Simulation summary

## [Co(C5H7O2)2(H2O)2] in aqueous solution, octahedral, quartet, ligand bound by 4 carbonyl O; ligand, in any protonation state: acetylacetonate
B3LYP-D4/C-PCM with no outer waters results
highest harmonic frequency: 3834 1/cm

## [Mo(C6H5O7)(H2O)3] in aqueous solution, octahedral, quartet, ligand bound by 1 alcohol O and 2 carboxyl O, protonated at carboxyl O; ligand, in any protonation state: citrate
B3LYP-D4/C-PCM with no outer waters results
highest harmonic frequency: 3805 1/cm

## aqueous [Ce(H3SiO4)2(H2O)6]²⁺, dodecahedral, singlet, ligand bound by 2 O, protonated at O ×6; ligand, in any protonation state: silicate
B3LYP-D4/C-PCM with no outer waters results
highest harmonic frequency: 3831 1/cm

## [Ru(C2H6O7P2)(H2O)4] in aqueous solution, octahedral, singlet, ligand bound by 2 phosphoryl O, protonated at alcohol O and phosphoryl O ×2; ligand, in any protonation state: 1-hydroxyethane-1,1-diphosphonate
B3LYP-D4/C-PCM with no outer waters results
highest harmonic frequency: 3800 1/cm

## aqueous [Mn(C6H5O7)(OH)(H2O)4]²⁻, distorted octahedral, sextet, ligand bound by 1 carboxyl O, protonated at alcohol O; ligand, in any protonation state: citrate
B3LYP-D4/C-PCM with no outer waters results
highest harmonic frequency: 3818 1/cm